Simulation summary

amorphous InGaZnO₄ with 6.9 OH/nm², reaction Ru(tmm)(CO)3 → Ru(tmm)(CO)2* + CO (Ru(tmm)(CO)3 = tricarbonyl(trimethylenemethane)ruthenium) at a full inhibitor layer of aniline (bound by aniline + OH* → C6H6N* + H2O; 4.3 per nm²), in-plane cell area 1.16 nm², pressure of the gas 10 Pa by transition-state theory on rev-vdW-DF2//r2SCAN+rVV10 (remark: not checked against measurements; from a constrained structure, not a true saddle; one patch of a glass that a learned potential made; the final products' energy is unknown; the slab has a lower form; with estimated vibrations) -> log10 of the site-normalised net rate (s⁻¹) at 150 °C, parallel reactions not considered -50.3, log10 of the site-normalised net rate (s⁻¹) at 250 °C, parallel reactions not considered -40.8, log10 of the site-normalised net rate (s⁻¹) at 350 °C, parallel reactions not considered -34.3
bare (0001) face of ruthenium, H2 adsorbed on a full inhibitor layer of butyltrihydroxysilane (bound by Si(nBu)(OH)3 → SiC4H11O3* + ½ H2; 5.1 per nm²), lateral cell area: 1.57 nm² by optB88-vdW//r2SCAN+rVV10 (remark: r2SCAN+rVV10 missed its lab check on layers' densities and losses) -> non-dissociative adsorption energy (negative if bound) -0.05 eV
OH-terminated monoclinic HfO₂(1̄11) (2.3 terminal and 2.3 bridging OH nm⁻²), full inhibitor layer of (dimethylamino)trimethylsilane (bound by SiMe3(NMe2) + H* → SiC3H9* + C2H7N), lateral cell area 1.31 nm², 3.1 molecules per square nanometre by r2SCAN+rVV10 -> largest opening diameter after removal of the most weakly bound molecule 3.2 Å, surface coverage θ from the molecules' van der Waals radii 0.91, largest gap diameter 1.7 Å, average elevation of the molecules' outermost atoms above the surface 3.8 Å
amorphous SiO2 with 4.1 OH per nm², reaction O-H* + Cu(dmap)2 → O-Cu(dmap)* + Hdmap (Cu(dmap)2 = bis(1-dimethylamino-2-propoxo)copper), 1.45 nm² cell by r2SCAN+rVV10 (remark: not checked against measurements; one patch of a glass that a learned potential made; the slab has a lower form) -> ΔEr for forming the adsorbed products from the non-interacting reactants -1.78 eV, ΔE_rxn (separated reactants → separated products) -0.61 eV, energy cost of desorbing the volatile by-product 1.17 eV
bare (111) face of copper, reaction C5H9O2* → C5H9O* + O* at a full inhibitor layer of pivalic acid (bound by tBuCOOH → C5H9O2* + ½ H2; 3.4 per nm²), lateral cell area: 1.48 nm² by r2SCAN+rVV10 -> Bader charge on the reacting Cu atom in the transition state 0.27 e, Bader charge on the reacting C atom in the transition state 0.89 e, Bader charge on the reacting O atom in the transition state -0.98 e
bare (110) face of tungsten, reaction Hf(NMe2)4 → C8H23HfN4* + H* (by C-H scission; Hf(NMe2)4 = tetrakis(dimethylamido)hafnium) at a full inhibitor layer of tris(dimethylamino)(methyl)silane (bound by SiMe(NMe2)3 → SiC5H15N2* + C2H6N*; 1.3 per nm²), in-plane cell area 1.48 nm², pressure of the gas 10 Pa by transition-state theory on optB88-vdW//r2SCAN+rVV10 (remark: not checked against measurements; a product has no bond to the surface, and might desorb; an unconfirmed saddle; assumes that the H is carried off; the inhibitors move aside, over an unknown barrier; with estimated vibrations) -> log10 of the site-normalised net rate (s⁻¹) at 150 °C, parallel reactions not considered -15.7, log10 of the site-normalised net rate (s⁻¹) at 250 °C, parallel reactions not considered -14.0, log10 of the site-normalised net rate (s⁻¹) at 350 °C, parallel reactions not considered -12.8
clean (100)-oriented TiN surface, bis(ethylcyclopentadienyl)ruthenium adsorbed on a full inhibitor layer of ethanethiol (bound by EtSH → C2H5S* + ½ H2; 5.0 per nm²), less one molecule per cell,, lateral cell area: 1.78 nm² by r2SCAN+rVV10 -> shortest hydrogen–titanium distance, from the molecule to the surface 2.51 Å, precursor Ru height relative to the top of the undisturbed layer (highest heavy atom) 1.8 Å, Bader charge of the adsorbate -0.04 e
amorphous Al₂O₃ with 7.2 OH/nm², reaction O-H* + MoO2(acac)2 → O-MoO2(acac)* + Hacac (MoO2(acac)2 = bis(acetylacetonato)dioxomolybdenum) at a full inhibitor layer of (dimethylamino)trimethylsilane (bound by SiMe3(NMe2) + H* → SiC3H9* + C2H7N; 2.7 per nm²), less one molecule per cell,, in-plane cell area 1.11 nm², pressure of the gas 10 Pa by transition-state theory on optB88-vdW//r2SCAN+rVV10 (remark: not checked against measurements; one patch of a glass that a learned potential made; the slab has a lower form; with estimated vibrations) -> log10 of the reverse rate constant in s⁻¹ at 250 °C 1.3, kB T² d ln k_des/dT for the gaseous product at 250 °C 0.93 eV, log10 of the rate coefficient for desorption of the gaseous product in s⁻¹ at 250 °C 9.0, log10 of the reactive sticking coefficient at 250 °C -0.3